First-principles data

We ran PBEsol on rock-salt CdS (space group Fm-3m) and found that its median energy of optical excitations is 4.379 eV.